At the rev-vdW-DF2 level, Al(C2H5)2F adsorbed at the Al-terminated γ-TiAl(110) surface shows an Al–F bond length in the adsorbate of 1.88 angstrom.